The reaction Zn-O + NH3 → Zn-NH2 + H-O of one molecule with one Zn-O bond in amorphous Zn2SiO4 (at one 1.94 Å bond picked as typical, with the attacked Zn bonded to 4 O, and the leaving O to 1 Si and 2 Zn at angles of 106° and 113° to the bond, in the product) was studied in r2SCAN+rVV10 (remark: a learned potential made the glass; other bonds change too; the attacked bond doesn't fully break), where its q_Bader(attacked Zn) equals 1.31 e, its q_Bader(leaving O) equals -1.46 e, its Bader charge of the nitrogen from the molecule equals -1.31 e and its atoms-in-molecules (AIM) net charge of the transferred hydrogen equals 0.64 e.
Within r2SCAN+rVV10, the reaction Zn-O + CH3OH → Zn-OCH3 + H-O of one molecule with one Zn-O bond in amorphous InGaZnO4 (at one 1.95 Å bond picked as typical, with the attacked Zn bonded to 4 O, and the leaving O to 2 Zn and 2 In at angles of 93°, 93° and 127° to the bond, before the molecule comes) (remark: a learned potential made the glass) is found to have a q_Bader(attacked Zn) of 1.31 e and a q_Bader(leaving O) of -1.27 e.